Calculated properties

## Si vacancy near the interface of SiO2 on Si(001) under 1.5% biaxial tension, 2.1 Å into the Si from interface 1, Si coordination 4
TASK results
remark: one site in one model; shallow levels aren't counted; the defect moves or rebonds away from this site; includes a wider rearrangement of the stack; a lower state of another sort isn't counted
stable charge state at the Si VBM: 0.00 e
equilibrium defect charge for the Fermi level at EC of Si: -1 e

## Si vacancy near the Si₄O₅N₂/Si(001) interface, 1.8 Å into the Si from interface 2, Si coordination 4
DFT-HSE06 results
remark: one site in one model; shallow levels aren't counted; includes a wider rearrangement of the stack
stable charge state at the Si VBM: 0.00 e
equilibrium defect charge for the Fermi level at EC of Si: -1 e

## an O vacancy near the interface of HfO2/SiO2 on Si(110), 0.6 Å into the amorphous SiO2 from interface 2, the first interface of SiO2 with HfO2, at a site bonded to 2 Hf + 1 Si
HISS results
remark: one site in one model; shallow levels aren't counted
stable charge state at the Si VBM: 2 e
equilibrium defect charge for the Fermi level at EC of Si: 0.00 e